| Formula | Symmetry | System | Theory | Remark | Result |
|---|---|---|---|---|---|
| RbPdO6Br | P312 | - | LDA | - | total (electronic + ionic) dielectric constant 8.3 |
| LiLa2CuO2S2 | P-4m2 | -1.6% biaxial strain in the (100) plane | PBEsol+D3 | - | theoretical min. direct gap 2.023 eV |
| ordered Cs0.5K0.5CdP | C2/m | - | r2SCAN | - | lattice parameter along the a axis 7.644 Å; cell parameter along the b axis 4.416 Å; unit-cell parameter c 10.75 Å; mass density 4.200 g cm⁻³; ⟨dNN⟩ 2.931 Å; mean bond length at the P site for 3-fold coordination 2.549 Å |
| ordered PbS0.25Se0.25Te0.5 | R3m | - | r2SCAN | - | mean atomic volume 35.0 Å^3/atom |
| β1-Cu3Al | Fm-3m | +1.5% uniaxial strain along [111] | AM05 | without LO-TO splitting | maximum zone-center phonon frequency (no LO-TO splitting) 304 1/cm |
| ordered Ga0.5Al0.5N | P4/mmm | pressure: 12 GPa | r2SCAN | - | lattice parameter along the a axis 2.884 Å; unit-cell parameter c 4.082 Å; mass density 6.100 g cm⁻³; ⟨dNN⟩ 2.039 Å; min. N–1NN distance 2.039 Å; longest center-to-vertex distance in the N coordination polyhedron 2.041 Å |
| SnPb3Te4 | Pm-3m | - | r2SCAN+rVV10 | - | ΔEf -0.43 eV/atom |
| ScBi5Ga2O2 | I4/mmm | - | r2SCAN | - | ΔEf -0.32 eV/atom |